DFT-HSE06 predicts that the (010) surface of CdHg4SSe4 (space group Imm2) (8.6 Å film) has an electron affinity χ of 4.53 eV.
HLE17 predicts that a two-dimensional structure of SrThBr6 (space group Pmma, no. 51) (2 layers) has an electron affinity χ of 6.71 eV.
HISS+SOC predicts that the (11-20) surface of BiInO3 (space group R3c) (11.7 Å film) has an electron affinity χ of 3.28 eV.
r²SCAN+rVV10 predicts that the (110) surface of CuGaOS (space group P21/c, no. 14) (8.9 Å film) has an electron affinity χ of 3.96 eV.
r²SCAN+rVV10 gives the (101) surface of K2MnCl4Br2 (space group I4/mmm, no. 139) (17.0 Å film) an electron affinity χ of 5.73 eV.
HISS predicts that the (010) surface of ordered Ga0.4Al0.6As0.8Sb0.2 (space group Imm2, no. 44) (8.2 Å film) has an electron affinity χ of 3.93 eV.
DFT-r2SCAN predicts that the (11-20) surface of Y2CF2 (space group P-3m1, no. 164) (5.4 Å film) has an electron affinity χ of 2.25 eV.
DFT-PBEsol gives the (11-20) surface of BaCdOS (space group P63mc, no. 186) (10.4 Å film) an electron affinity χ of 2.58 eV.
DFT-HSE06 gives a (010)-oriented film of Mg5CdS6 (about 11 Å thick ({110} on the underlying cubic axes), with Se for the outermost S) an electron affinity χ of 3.35 eV.
HISS gives the (010) surface of SrCuInS3 (space group P21/m, no. 11) (7.8 Å film) an electron affinity χ of 2.92 eV.
vdW-DF-cx gives the (010) surface of ordered Cd0.5Zn0.5S0.5Se0.5 (space group Pm, no. 6) (14.1 Å film) an electron affinity χ of 3.99 eV.
DFT-r2SCAN gives the (11-20) surface of CaSn2Te3 (space group P-3m1, no. 164) (8.9 Å film) an electron affinity χ of 3.28 eV.
DFT-PBEsol predicts that the (11-20) surface of Y2PtTe (space group R-3m, no. 166) (6.1 Å film) has an electron affinity χ of 2.98 eV.
DFT-HSE06 gives the (001) surface of MgSnSi2O6 (space group C2/c, no. 15) (5.1 Å film) an electron affinity χ of 1.99 eV.
r²SCAN+rVV10 predicts that the (001) surface of SrPS4 (space group P-1) (14.9 Å film) has an electron affinity χ of 3.61 eV.
DFT-HSE06 gives the (110) surface of Tl2Cu2SnSe4 (space group Fmm2, no. 42) (4.0 Å film) an electron affinity χ of 4.01 eV.
DFT-HSE06 gives a two-dimensional structure of CoSI (space group C2/m, no. 12) (1 layer) an electron affinity χ of 4.10 eV.
HSE06+D3 predicts that a two-dimensional structure of Sb6S4Te5 (space group C2/m, no. 12) (2 layers) has an electron affinity χ of 4.60 eV.
DFT (LDA) predicts that a two-dimensional structure of In2Ga4Te5Se (space group Cm, no. 8) (2 layers) (remark: doubtful) has an electron affinity χ of 4.04 eV.
HSE06+D3(BJ) gives the (100) surface of InGaSSe (space group Pmn21) (3.9 Å film) an electron affinity χ of 4.18 eV.
WC predicts that the (001) surface of BaHfSe3 (space group Cmcm) (10.4 Å film) has an electron affinity χ of 3.55 eV.
DFT-HSE06 gives the (11-20) surface of SrHOCl (space group P63mc, no. 186) (10.3 Å film) an electron affinity χ of 1.24 eV.
MS-PBEl gives the (100) surface of Ga5As3Sb2 (space group I-4m2) (6.2 Å film) an electron affinity χ of 4.59 eV.
DFT-HSE06 gives the (100) surface of AgVF6 (space group C2/m, no. 12) (3.9 Å film) an electron affinity χ of 6.29 eV.